Calculated properties

Task: estimate the vdW-DF result for a two-dimensional structure of ordered W₀.₅Mo₀.₅S₂ (in-plane uniaxial ε = +3%, ⊥ shortest lattice translation).
Answer: ionisation energy 5.80 eV